Simulation summary

We ran r²SCAN on the 189Os Mössbauer spectrum of Rb2SrOs2O7 (I4/mmm) and found that its quadrupole coupling (Os) is -15.62 mm/s, its field gradient Vzz (Os) is -21.9 ×10²¹ V/m² and its field gradient's asymmetry (Os) is 0.00.